Simulation summary

tetragonal silver thallium telluride AgTlTe2 in No. 122 by PBEsol → elastic stiffness constant C44 17.70 GPa, VRH Poisson's ratio 0.362, polycrystalline longitudinal sound velocity 2.883 km s⁻¹, transverse acoustic velocity vT in polycrystalline form 1.342 km s⁻¹, θD^el 138.7 K
hexagonal Sc3As2Te in No. 194 by PET-OMat-S (machine-learned potential) → elastic stiffness constant C44 60.49 GPa, VRH Poisson's ratio 0.238, polycrystalline longitudinal sound velocity 5.194 km s⁻¹, transverse acoustic velocity vT in polycrystalline form 3.045 km s⁻¹, θD^el 357.6 K
MgPd2Ga in Fm-3m by PBEsol → elastic stiffness constant C44 71.84 GPa, VRH Poisson's ratio 0.398
Be3HgTe4 in P-43m by PBEsol → elastic stiffness constant C44 35.15 GPa, VRH Poisson's ratio 0.281, polycrystalline longitudinal sound velocity 3.889 km s⁻¹, transverse acoustic velocity vT in polycrystalline form 2.147 km s⁻¹, θD^el 243.9 K
Mg2Hg2SSe3 in P3m1, on the lattice of Mg2Cd2SSe3 by MACE-MPA-0 (machine-learned potential) → elastic stiffness constant C44 12.48 GPa, VRH Poisson's ratio 0.357, polycrystalline longitudinal sound velocity 3.453 km s⁻¹, transverse acoustic velocity vT in polycrystalline form 1.629 km s⁻¹, θD^el 180.2 K
Ni8PdAu3 in P-6m2 by EAM (force field) → elastic stiffness constant C44 5.12 GPa, VRH Poisson's ratio 0.428
tetragonal intermetallic IrRu8 in No. 139 by SevenNet-l3i5 (machine-learned potential) → elastic stiffness constant C44 139.7 GPa, VRH Poisson's ratio 0.362, polycrystalline longitudinal sound velocity 5.911 km s⁻¹, transverse acoustic velocity vT in polycrystalline form 2.751 km s⁻¹, θD^el 382.5 K
BaMgSi in P63/mmc by MACE-MPA-0 (machine-learned potential) → elastic stiffness constant C44 24.43 GPa, VRH Poisson's ratio 0.269, polycrystalline longitudinal sound velocity 4.233 km s⁻¹, transverse acoustic velocity vT in polycrystalline form 2.380 km s⁻¹, θD^el 254.4 K
Cr3NbTi2N6 in P3m1 by PET-OMat-S (machine-learned potential) → elastic stiffness constant C44 151.3 GPa, VRH Poisson's ratio 0.267, polycrystalline longitudinal sound velocity 8.007 km s⁻¹, transverse acoustic velocity vT in polycrystalline form 4.518 km s⁻¹, θD^el 708.5 K
rhombohedral indium gallium arsenide In5Ga2As7 in No. 160 by SG4 → elastic stiffness constant C44 24.12 GPa, VRH Poisson's ratio 0.299, HV (empirical estimate) 4.125 GPa, polycrystalline longitudinal sound velocity 4.152 km s⁻¹, transverse acoustic velocity vT in polycrystalline form 2.223 km s⁻¹, θD^el 247.7 K
CdSnCl6 in R-3 by PET-OMat-S (machine-learned potential) → elastic stiffness constant C44 14.15 GPa, VRH Poisson's ratio 0.249, polycrystalline longitudinal sound velocity 3.132 km s⁻¹, transverse acoustic velocity vT in polycrystalline form 1.810 km s⁻¹, θD^el 200.7 K
hexagonal indium selenide bromide (InSeBr) in No. 186 by rev-vdW-DF2 (remark: doubtful: the cell is unstable against strain in DFT) → elastic stiffness constant C44 6.08 GPa, VRH Poisson's ratio 0.339